First-principles data

arsenopyrite-type FeAsTe, -1% uniaxial strain along [010] by LDA => calculated band-gap energy 0.64 eV
KInO2 in No. 33 by PBEsol (remark: doubtful) => hole effective mass (harmonic mean over directions) 1.795 m_0
Mo2SSe2Te in No. 6, +2% biaxial strain in the (001) plane by SevenNet-l3i5+D3(BJ) (machine-learned potential) => mean atomic volume 20.8 A^3/atom
Mn6N in No. 162 by PBEsol+SOC => calculated band-gap energy 0.00 eV
SrCaZr2O6 in No. 26 by r²SCAN+rVV10 => calculated Eg^dir 4.470 eV
Sr2GeO4 in I4/mmm by r²SCAN+D3(BJ)-ATM => wavenumber of the lowest-lying optical phonon at the Brillouin zone centre (negative if imaginary) 133.3 1/cm, mean clamped-ion dielectric constant 3.739, directionally averaged long-wavelength refractive index 1.934, extraordinary minus ordinary refractive index -0.002
YAgAs in P63/mmc by HSE06 => wavenumber of the lowest-lying optical phonon at the Brillouin zone centre (negative if imaginary) 67.86 1/cm
Pb4HgSSe4 in No. 160 by HSE06 => theoretical density 6.292 g/cm^3, avg. NN distance rNN 2.799 Å, a-axis length 4.305 Å, c 67.94 Å, mean distance d_avg of the 4 nearest atoms from the Pb site 2.974 Å
HfAg3S4 in No. 215 by r2SCAN (remark: without LO-TO splitting) => maximum zone-center phonon frequency (no LO-TO splitting) 369 1/cm
Cd3Te2Se in No. 36 by TM => mean atomic volume 32.3 A^3/atom
InGa2AlP4 in No. 156 by PET-MAD-S 1.6 (machine-learned potential) => E_f -0.51 eV atom⁻¹
Ni2Ga2Sn in No. 164, -4.5% biaxial strain in the (0001) plane, other dimensions held by r2SCAN => wavenumber of the lowest-lying optical phonon at the Brillouin zone centre (negative if imaginary) 138.8 1/cm
Si2GeSn in P3m1 by LDA => wavenumber of the lowest-lying optical phonon at the Brillouin zone centre (negative if imaginary) 48.31 1/cm
Zr3NiO in No. 63, -0.75% biaxial strain in the (010) plane by PBEsol+DMFT => maximum long-time d-shell magnetic moment in the paramagnetic phase 0.045 Bohr magnetons, highest instantaneous on-site magnetic moment of the d electrons 1.060 Bohr magnetons, quasiparticle mass enhancement factor m*/mb 1.058
Ba3Mg3Sb2AsH3 in No. 146 by HSE06 => calculated band-gap energy 2.31 eV
Rb2TlInBr4 in No. 10 by r2SCAN (remark: doubtful) => hole effective mass (harmonic mean over directions) 2.358 m_0
Rb2CdCl4 in No. 139 by B3LYP => calculated band-gap energy 4.78 eV
LaMoN2 in No. 123 by PBEsol => mean atomic volume 13.9 A^3/atom
ZrTi3Si2Ge2 in No. 6 by PBEsol => mean atomic volume 15.8 A^3/atom
RbScO2 in No. 194 by PBEsol => wavenumber of the lowest-lying optical phonon at the Brillouin zone centre (negative if imaginary) 70.01 1/cm
KSrAs in No. 216, on the lattice of KSrP by r2SCAN => calculated band-gap energy 1.60 eV
KCuO in No. 63 by r2SCAN => static dielectric constant ε0 10.2
PtAl5 in No. 164, on the lattice of NiAl5 by PBEsol (remark: without LO-TO splitting) => maximum zone-center phonon frequency (no LO-TO splitting) 381 1/cm
Li4PbSb2 in R-3m by PBEsol (remark: doubtful) => static dielectric constant ε0 38.7
ScYN2 in No. 65 by PBEsol => calculated band-gap energy 0.00 eV
γ′-Ni3Al, -1% uniaxial strain along [001] by EAM (force field) => strain-induced change in total energy 0.294 meV per atom, uniaxial stress σ (positive in tension) -0.761 GPa
YInGe2O7 in C2, -2% biaxial strain in the (001) plane by r²SCAN+rVV10+SOC => strain-induced change in total energy 6.236 meV per atom, direction-averaged in-plane stress σip (positive for tension) -3.807 GPa
ScZr2Zn6 in P6/mmm by PBEsol => wavenumber of the lowest-lying optical phonon at the Brillouin zone centre (negative if imaginary) 104.8 1/cm
defect chalcopyrite ZnGa2Se4 in I-4 by PBEsol => calculated band-gap energy 1.45 eV; vs experiment: band gap 2.2 eV (defect chalcopyrite, 298 K, approximate)
Ca2Zn4B4ON in No. 65, on the lattice of Ca2Co4B4ON by PBEsol => density of states within about 0.4 eV of the Fermi energy 0.220 states/eV per atom
pyrochlore Lu2Hf2O7 in No. 227 by PBEsol => bulk modulus 182 GPa
BaYAgS2Te in Cmcm by r2SCAN (remark: doubtful) => mean clamped-ion dielectric constant 6.077, directionally averaged long-wavelength refractive index 2.465